Computed values

La2Ir3Ga in R-3m; r²SCAN; formation energy -0.80 eV per atom
TiSi₂C₃ in Imm2, No. 44; HSE; computed direct band gap 1.879 eV